Computed values

(111) ThOs₂ surface in Fd3̄m, No. 227 by DFT-PBE -> surface energy 2.0 J/m²
(0001) RbAu₄Sn₅ surface in P6̄m2, No. 187 by DFT-r2SCAN -> surface energy 0.4 J/m²
TiO(SO₄) (titanium oxide sulfate) in C2/c, No. 15, (100) facet by r2SCAN+rVV10 -> surface energy 0.6 J/m²
Ca4O3(OH)2 in P-3m1, (0001) surface by r2SCAN+rVV10 -> surface energy 0.3 J/m²
RhGeTe in Pbca, (001) surface by r2SCAN+rVV10 -> surface energy 1.0 J/m²
(001) CsPt₂Zn₂ surface in I4/mmm, No. 139, same orientation, cut at a different position by r2SCAN+rVV10 -> surface energy 0.7 J/m²
ThNF in Pnma, (001) surface by DFT-r2SCAN -> surface energy 1.1 J/m²
YPS4 in P-1, (011) surface by r2SCAN+rVV10 -> surface energy 0.2 J/m²